DFT results

compound & symmetry & case & functional & remark & result \\
\hline
Ge(111) surface with each topmost Ge atom bonded to one H atom & - & etch step (*Ge)3GeF + HF(g) → (*Ge)2GeF2 + *GeH (HF breaking the Ge-Ge back bond), periodic slab with a lateral area of 1.25 nm² & HSE06-D3(BJ)//r²SCAN+rVV10 with a ωB97M-V cluster correction & not checked against measurements & adsorption energy ΔE$_{ads}$ of the unreacted species (more negative = more strongly bound) -0.40 eV; energy of reaction (infinitely separated reactants to product) 0.34 eV \\
CH$_{3}$C(O)NCH* on Ru(0001) & - & - & rev-vdW-DF2 & - & adsorbate C–O bond length 1.26 Å \\
dissociation of HBr* into Br* and H* on Si-terminated C49 TiSi$_{2}$(021) (lattice parameters a < c < b) & - & - & optB88-vdW//rev-vdW-DF2 & the same calculation in rev-vdW-DF2 missed its lab check & transition-state energy relative to the adsorbed reactant 0.04 eV; transition-state level on the energy profile, with the gas-phase reactant as zero -0.26 eV \\
an isolated pair of neutral Si and Cu atoms & - & lowest electronic state found, relative to the separate atoms & scalar-relativistic PBE0 & not checked against measurements & interatomic potential at 1.8 Å -0.982 eV; interatomic potential at 2 Å -2.002 eV \\
bixbyite In2O3 & Ia-3 & Fe on In's site, on the In site with 6 O neighbours at a mean 2.18 Å, net spin 3 μB at charge +2 and 4 μB at charge +1, in a metastable form at charge +1 & r²SCAN & - & generalized coordinate change ΔQ, charge states +2/+1 2.33 amu^½ Å; maximum atomic displacement between charge states +2 and +1 0.26 Å \\
initially bare amorphous InGaZnO4, after adsorbing 6.9 H per nm² & - & 1.16 nm² cell & r²SCAN+rVV10 & a rebuilt layer, which a real surface needn't reach; one patch of a glass that a learned potential made & ⟨q$_{Bader}$⟩, added H, CN_O = 1 0.61 e; mean bonded H-O interatomic distance, added H attached to 1 O 0.983 Å \\
amorphous SiO2 with 4.1 OH per nm² & - & reaction O-H* + Ru(EtCp)2 → O-Ru(EtCp)* + EtCpH (Ru(EtCp)2 = bis(ethylcyclopentadienyl)ruthenium) at a full inhibitor layer of CF3COOH (bound by CF3COOH + OH* → C2O2F3* + H2O; 3.4 per nm²), 1.45 nm² cell & r²SCAN+rVV10 & not checked against measurements; a higher saddle may lie on the way; from a constrained structure, not a true saddle; one patch of a glass that a learned potential made; the slab has a lower form & transition-state energy referenced to the reactants at infinite separation 2.65 eV \\
two-atom system of uncharged Ni and Br in free space & - & most stable electronic state found & scalar-relativistic r²SCAN & - & relative energy E$_{rel}$ of the second-lowest vs. the lowest electronic configuration found at 1.5 Å 0.71 eV; relative energy E$_{rel}$ of the second-lowest vs. the lowest electronic configuration found at 1.6 Å 0.43 eV; relative energy E$_{rel}$ of the second-lowest vs. the lowest electronic configuration found at 1.8 Å 0.11 eV; relative energy E$_{rel}$ of the second-lowest vs. the lowest electronic configuration found at 2 Å 0.02 eV \\
the reaction CH3NH* → CH2NH* + H* on Sc/Si-terminated ScSi(010) (axes c < a < b) & - & - & harmonic transition-state theory on optB88-vdW//rev-vdW-DF2 & the same calculation in rev-vdW-DF2 missed its lab check on barriers & log10 of the forward rate constant in s⁻¹ at 200 °C 0.8; log10 of the forward rate constant in s⁻¹ at 300 °C 2.9; log10 of the forward rate constant in s⁻¹ at 400 °C 4.4; log10 k$_{b}$ (s⁻¹ per site, unit coverages) at 300 °C 6.5 \\
Mo(CO)₆ adsorbed on the Mo(110) surface precovered with 4.6 × 10^14 NH/cm² & - & lateral cell area: 1.75 nm² & rev-vdW-DF2 & - & q$_{Bader}$(ads) -3.31 e; work-function difference between the surface with and without the adsorbate 0.68 eV; largest harmonic frequency of the adsorbed species 1985 cm-1 \\
non-crystalline Al$_{2}$O$_{3}$ with 7.2 surface OH groups per square nanometer & - & inhibitor layer of butanal (bound by butanal → C4H8O*), lateral cell area: 1.11 nm² & HSE06-D3(BJ)//r²SCAN+rVV10 & r2SCAN+rVV10 missed its lab check on layers' densities and losses; one patch of a glass that a learned potential made; the slab has a lower form; this layer may not form & reaction energy per additional molecule on increasing the coverage from 0 to 0.9 nm⁻² -0.81 eV; reaction energy per additional molecule on increasing the coverage from 0.9 to 1.8 nm⁻² -0.85 eV; reaction energy per additional molecule on increasing the coverage from 1.8 to 2.7 nm⁻² -0.38 eV; reaction energy per additional molecule on increasing the coverage from 2.7 to 3.6 nm⁻² -0.88 eV; reaction energy per additional molecule on increasing the coverage from 3.6 to 4.5 nm⁻² -1.16 eV; reaction energy per additional molecule on increasing the coverage from 4.5 to 5.4 nm⁻² 0.80 eV \\
monoclinic HfO$_{2}$ & - & N interstitial complexed with a H interstitial (N$_{i}$–H$_{i}$), charge 0, C1 symmetry, local vibrational mode: the 2nd highest of 4, a bend or wag of H across its bond to N & r²SCAN & - & fractional contribution of the defect's hydrogen atom to the kinetic energy of the mode 0.91; fractional contribution of the defect's nitrogen atom to the kinetic energy of the mode 0.05; mode kinetic energy fraction on O at 1.48 Å from the defect's N 0.04 \\
bare ($\bar{1}$11) surface of monoclinic ZrO$_{2}$ & - & surface Zr atom (bonded to 6 O, and to N of the adsorbate; 0.9 Å below the adsorbate-free surface's top heavy atom; one of 2 alike) beside intact adsorbed Hf(NMe2)4, adsorbed at a surface density of 0.75 × 10¹⁴ per cm² & PBEsol ΔSCF on r²SCAN+rVV10 geometries & its lab check passed, but had no case like this; less sure for a transition metal in a compound & XPS chemical shift of Zr 3d5/2 from the substrate component -0.29 eV \\
(0001) face of AlN with NH$_{2}$ on three quarters of the surface aluminum atoms and NH$_{3}$ on the remainder, after MoO$_{2}$Cl$_{2}$ converts one N-H* site to N-MoO$_{2}$Cl* with loss of HCl & - & reaction MoO2Cl* + H2 → MoHOCl(OH)*, lateral cell area: 1.00 nm² & optB88-vdW//r²SCAN+rVV10 & not checked against measurements; the polar slab has an unscreened field; the precursor's own reaction is doubtful; the reference surface relaxed to a lower form & ΔE‡ (from the adsorbed state) 1.73 eV; transition-state energy referenced to the reactants at infinite separation 1.62 eV; reaction energy from the separated reactants to the adsorbed products 0.84 eV \\
beta-Si$_{3}$N$_{4}$ & P6$_{3}$/m & Ti-for-Si substitution complexed with a Mg-for-Si substitution (TiSi–MgSi), charge -2, C1 symmetry, local vibrational mode: the highest of 4, mostly of atoms other than the defect's Mg & RPBE at r²SCAN's lattice & - & harmonic wavenumber ν̃ 1195 cm-1 \\
TiN(111), with a full layer of O in the places of the next N, after adsorbing 19.4 Cl per nm² & - & lateral cell area of 0.93 nm² & r²SCAN+rVV10 & a rebuilt layer, which a real surface needn't reach; from a provisional projection & mean ICOHP of the intact back bonds to N, O before the modification (surface Ti bonded to 1 Cl of the added atoms) -3.81 eV; mean ICOHP of the intact back bonds to N, O after the modification (surface Ti bonded to 1 Cl of the added atoms) -4.51 eV \\
amorphous Ga$_{2}$O$_{3}$ & - & H atom (nearest O at 0.978 and 2.61 Å; its O has Ga at 1.89 Å (which has 4 O), Ga at 2.11 Å (5 O)) at interstitial H (charge 0; as a hydroxyl; nearest metals Ga at 2.4 Å, Ga at 2.6 Å, Ga at 2.6 Å, Ga at 3.2 Å and Ga at 3.2 Å) & HSE06 on r²SCAN geometries & a learned potential made the glass; this form is never the stable one in HSE06 & l = 0 component of the spin population in the atom's PAW augmentation sphere -0.003 electrons \\
AlHCl$_{2}$* dissociation to AlHCl* + Cl* on the CoAl(110) surface exposing both Al and Co & - & - & harmonic transition-state theory on optB88-vdW//rev-vdW-DF2 & the same calculation in rev-vdW-DF2 missed its lab check on barriers & log10 of the forward rate constant in s⁻¹ at 200 °C 10.8; log10 of the forward rate constant in s⁻¹ at 300 °C 11.0; log10 of the forward rate constant in s⁻¹ at 400 °C 11.2; log10 k$_{b}$ (s⁻¹ per site, unit coverages) at 300 °C 9.4; log10 of the fraction of gas-phase collisions with the surface that lead to reaction at 300 °C 0.0 \\
aqueous conversion of [Hg(C3H4N2)(H2O)5]²⁺ (distorted octahedral, singlet, ligand bound by 1 ring N, protonated at ring N) to [Hg(C3H4N2)(H2O)3]²⁺ (seesaw, singlet, ligand bound by 1 ring N, protonated at ring N) & - & balanced by liquid water; ligand, in any protonation state: pyrazole & r²SCAN-D4/SMD//B3LYP-D4 with no outer waters & not checked against measurements & ΔG°(25 °C) 5.9 kJ mol⁻¹ \\
amorphous InGaZnO_x (In/Ga/Zn molar ratio 4/2/3) & - & O atom (bonded to 3 In and 1 Zn at 2.00 to 2.32 Å), quenched sample no. 5, free of defects & LAK on r²SCAN geometries & such values missed their lab check; a learned potential made the glass & NQCC C_Q for ¹⁷O 2.94 MHz \\
interstitial oxygen in amorphous indium gallium zinc oxide (In:Ga:Zn = 10:1:1) & - & peroxo site, q = 0 geometry: d(O–Zn) = 2.00 Å, d(O–In) = 2.14 Å, d(O′–In) = 2.17 and 2.41 Å & HISS & a learned potential made the glass; not checked against measurements, and a related check on crystals missed; one site in one model & E$_{c}$ − ε(0/−2) 1.03 eV; ε(0/−2) − E$_{v}$ 1.88 eV \\
InGaZnO$_{4}$ (R3m) with [Y_Ga] = 7.7×10²⁰ cm⁻³ (6.25% of all Ga sites) & - & crystal with Ga and Zn in separate layers, periodic array of neutral dopants, at the undoped r2SCAN lattice, site symmetry 3m & r²SCAN & not checked against measurements & mean Y nearest-neighbour bond length 2.147 Å; min. NN distance of Y 2.119 Å; largest first-shell Y–neighbor separation 2.200 Å; distance of Y from the ideal lattice position 0.05 Å; ⟨d$_{NN}$⟩ of the replaced atom in the pure host 1.932 Å \\
gas-phase DEA pathway from C$_{2}$H$_{5}$ to the fragment anion CH$_{2}$⁻ and its neutral counterpart CH$_{3}$ & - & parent molecule: ethyl radical & CCSD(T)//ωB97X-D3(BJ) & not checked against measurements & thermochemical reaction threshold ΔE(0 K) 3.56 eV \\
gas-phase dissociation AlMe2(NCO)⁻ → AlMe(NCO) + CH3⁻ & - & - & ωB97M-V//ωB97X-D3(BJ) & not checked against measurements & fragmentation energy at 0 K 3.90 eV \\